First-principles data

formula & symmetry & functional & result \\
\hline
BaP₁₆Pt₁₆Y₁₅ & Fmm2 & r2SCAN meta-GGA & formation energy per atom -1.48 eV atom⁻¹ \\
(104) Ag₃Mg₄Tl surface & P4/mmm & r2SCAN meta-GGA & work function Φ 3.97 eV \\
(100) BaCa₃Ni₄O₃₂S₈ surface & C2 & r2SCAN+U & specific surface energy 0.54 J m⁻² \\
PdZn₃ & Pm3̄m & r2SCAN meta-GGA & average volume per atom 13.9 Å³/atom \\